According to PBEsol, orthorhombic ZrSc2Pt3Pd3In3 [Imm2] (+2% (100) biaxial strain) has a density of states within about 0.4 eV of the Fermi level of 0.524 states/eV per atom, an energy relative to the unstrained cell of 9.311 meV/atom and a mean in-plane stress, positive in tension of 4.129 GPa.